Simulation summary

## Co in P63/mmc, under uniaxial compression along [10-10], all other stress components relaxed
DFT (PBEsol) results
Co–Co distance for the most elongated neighbor pair under 8.4% compressive strain: 2.625 Å
Co–Co distance for the most elongated neighbor pair under 9% compressive strain: 2.658 Å
Co–Co distance for the most elongated neighbor pair under 9.2% compressive strain: 2.672 Å
Co–Co distance for the most elongated neighbor pair under 9.5% compressive strain: 2.689 Å
Co–Co distance for the most elongated neighbor pair under 10% compressive strain: 2.779 Å